Calculations on a half-Heusler ScPtSb(110) slab (atoms: as cut, against: CdTe) with band alignment in G0W0 (on r2SCAN's bands) yield a barrier for electrons from CdTe by G0W0 of 0.83 eV, a barrier for holes from CdTe by G0W0 of -1.83 eV and a limiting barrier from CdTe by G0W0 of -1.83 eV.